Q: What does HSE06 on r²SCAN geometries give for an O atom (bonded to 3 In and 1 Zn; 2.66 Å from the defect) at an O vacancy (charge 0; the missing O was bonded to 3 In; nearest metals In at 1.8 Å, In at 2.3 Å, In at 2.3 Å, Ga at 3.6 Å and Zn at 3.6 Å) in low-density amorphous InGaZnO4 (5.53 g/cm³) (remark: such values missed their lab check; a learned potential made the glass)?
A: The C_Q (e²qQ/h) of ¹⁷O is 2.06 MHz.